magnesium copper silver arsenide Mg2CuAgAs2 (Pm, no. 6); r2SCAN meta-GGA; ω_p: 0.62 eV; √⟨v_F²⟩: 3.08 ×10⁵ m/s; resistivity–mean free path product (ρλ): 425 ×10⁻¹⁶ Ω m²; minimum plasma energy ħω_p: 0.48 eV; highest plasma frequency ω_p in any direction: 0.74 eV; resistivity scaling figure of merit ρλ for the best axis: 329 ×10⁻¹⁶ Ω m²
strontium ruthenium gallium nitride Sr2RuGaN (P4/mmm, no. 123); r2SCAN meta-GGA; ω_p: 4.46 eV; √⟨v_F²⟩: 6.39 ×10⁵ m/s; resistivity–mean free path product (ρλ): 16.6 ×10⁻¹⁶ Ω m²; minimum plasma energy ħω_p: 4.34 eV; highest plasma frequency ω_p in any direction: 4.51 eV; resistivity scaling figure of merit ρλ for the best axis: 16.4 ×10⁻¹⁶ Ω m²
CaEu2AsBr3 (P4/mmm, no. 123); r2SCAN+rVV10; ω_p: 0.39 eV; √⟨v_F²⟩: 2.08 ×10⁵ m/s; resistivity–mean free path product (ρλ): 835 ×10⁻¹⁶ Ω m²; minimum plasma energy ħω_p: 0.17 eV; highest plasma frequency ω_p in any direction: 0.46 eV; resistivity scaling figure of merit ρλ for the best axis: 637 ×10⁻¹⁶ Ω m²
NbPd6Ag intermetallic (P4/mmm, no. 123); r2SCAN meta-GGA; ω_p: 4.36 eV; √⟨v_F²⟩: 4.27 ×10⁵ m/s; resistivity–mean free path product (ρλ): 12.9 ×10⁻¹⁶ Ω m²; minimum plasma energy ħω_p: 3.10 eV; highest plasma frequency ω_p in any direction: 4.87 eV; resistivity scaling figure of merit ρλ for the best axis: 11.2 ×10⁻¹⁶ Ω m²
scandium zirconium nitride ScZr3N (Pm-3m, no. 221); r2SCAN meta-GGA; ω_p: 3.37 eV; √⟨v_F²⟩: 3.02 ×10⁵ m/s; resistivity–mean free path product (ρλ): 13.8 ×10⁻¹⁶ Ω m²
FeNi2 (Cmcm); r2SCAN meta-GGA; ω_p: 6.40 eV; √⟨v_F²⟩: 5.48 ×10⁵ m/s; resistivity–mean free path product (ρλ): 9.24 ×10⁻¹⁶ Ω m²; minimum plasma energy ħω_p: 6.30 eV; highest plasma frequency ω_p in any direction: 6.55 eV; resistivity scaling figure of merit ρλ for the best axis: 8.07 ×10⁻¹⁶ Ω m²
dysprosium copper arsenide DyCuAs2 (P4/nmm, no. 129); r2SCAN meta-GGA; ω_p: 5.38 eV; √⟨v_F²⟩: 10.9 ×10⁵ m/s; resistivity–mean free path product (ρλ): 20.4 ×10⁻¹⁶ Ω m²; minimum plasma energy ħω_p: 1.22 eV; highest plasma frequency ω_p in any direction: 6.54 eV; resistivity scaling figure of merit ρλ for the best axis: 13.9 ×10⁻¹⁶ Ω m²
Nb2FePd (P4/mmm); r2SCAN meta-GGA; ω_p: 5.12 eV; √⟨v_F²⟩: 4.98 ×10⁵ m/s; resistivity–mean free path product (ρλ): 9.82 ×10⁻¹⁶ Ω m²; minimum plasma energy ħω_p: 4.33 eV; highest plasma frequency ω_p in any direction: 5.47 eV; resistivity scaling figure of merit ρλ for the best axis: 8.58 ×10⁻¹⁶ Ω m²
LaCoAl5 intermetallic (P4/mmm, no. 123); r2SCAN meta-GGA; ω_p: 4.37 eV; √⟨v_F²⟩: 7.18 ×10⁵ m/s; resistivity–mean free path product (ρλ): 19.0 ×10⁻¹⁶ Ω m²; minimum plasma energy ħω_p: 2.44 eV; highest plasma frequency ω_p in any direction: 5.07 eV; resistivity scaling figure of merit ρλ for the best axis: 14.2 ×10⁻¹⁶ Ω m²
ScPd2Zn3 intermetallic (P6/mmm, no. 191); r2SCAN meta-GGA; ω_p: 6.07 eV; √⟨v_F²⟩: 6.58 ×10⁵ m/s; resistivity–mean free path product (ρλ): 9.65 ×10⁻¹⁶ Ω m²; minimum plasma energy ħω_p: 5.45 eV; highest plasma frequency ω_p in any direction: 7.15 eV; resistivity scaling figure of merit ρλ for the best axis: 7.68 ×10⁻¹⁶ Ω m²
SrPt2In intermetallic (Pmma, no. 51); r2SCAN meta-GGA; ω_p: 4.77 eV; √⟨v_F²⟩: 6.48 ×10⁵ m/s; resistivity–mean free path product (ρλ): 14.9 ×10⁻¹⁶ Ω m²; minimum plasma energy ħω_p: 4.21 eV; highest plasma frequency ω_p in any direction: 5.22 eV; resistivity scaling figure of merit ρλ for the best axis: 12.3 ×10⁻¹⁶ Ω m²
ordered ScTe0.5Se0.375S0.125 (R-3m, no. 166); r2SCAN meta-GGA; ω_p: 1.72 eV; √⟨v_F²⟩: 2.48 ×10⁵ m/s; resistivity–mean free path product (ρλ): 44.2 ×10⁻¹⁶ Ω m²; minimum plasma energy ħω_p: 1.11 eV; highest plasma frequency ω_p in any direction: 1.96 eV; resistivity scaling figure of merit ρλ for the best axis: 35.2 ×10⁻¹⁶ Ω m²
Zr3CoAl3Si2 (P-62m); r2SCAN meta-GGA; ω_p: 2.86 eV; √⟨v_F²⟩: 3.47 ×10⁵ m/s; resistivity–mean free path product (ρλ): 23.1 ×10⁻¹⁶ Ω m²; minimum plasma energy ħω_p: 2.69 eV; highest plasma frequency ω_p in any direction: 2.94 eV; resistivity scaling figure of merit ρλ for the best axis: 22.9 ×10⁻¹⁶ Ω m²
Sr2Zn3Ge (Fmmm); r2SCAN meta-GGA; ω_p: 2.83 eV; √⟨v_F²⟩: 4.27 ×10⁵ m/s; resistivity–mean free path product (ρλ): 29.8 ×10⁻¹⁶ Ω m²; minimum plasma energy ħω_p: 1.61 eV; highest plasma frequency ω_p in any direction: 3.29 eV; resistivity scaling figure of merit ρλ for the best axis: 22.1 ×10⁻¹⁶ Ω m²
modderite (CoAs); r2SCAN meta-GGA; ω_p: 3.88 eV; √⟨v_F²⟩: 4.66 ×10⁵ m/s; resistivity–mean free path product (ρλ): 15.9 ×10⁻¹⁶ Ω m²; minimum plasma energy ħω_p: 3.38 eV; highest plasma frequency ω_p in any direction: 4.38 eV; resistivity scaling figure of merit ρλ for the best axis: 12.3 ×10⁻¹⁶ Ω m²
BaTiRuP2 (I-4m2); r2SCAN meta-GGA; ω_p: 3.62 eV; √⟨v_F²⟩: 4.55 ×10⁵ m/s; resistivity–mean free path product (ρλ): 17.8 ×10⁻¹⁶ Ω m²; minimum plasma energy ħω_p: 1.78 eV; highest plasma frequency ω_p in any direction: 4.25 eV; resistivity scaling figure of merit ρλ for the best axis: 13.0 ×10⁻¹⁶ Ω m²